Simulation summary

compound	space group	functional	remark	harmonic average of the effective mass of holes over crystal directions [m₀]
InAl3O6	R-3, rhombohedral	PBE	doubtful	1.998
Li2ZnSnSe4	I-4, tetragonal	optB88-vdW	-	0.427